Computed values

[PBE+D3] EuCdGeSe4 in Ama2, orthorhombic (remark: in its own antiferromagnetic order): magnetic moment = 0.00 μB/atom
[G0W0 from HSE06] GaF3 in R-3c, rhombohedral, r2SCAN-optimized structure: calculated band gap Eg = 10.84 eV; vs experiment: band gap = 9.8 eV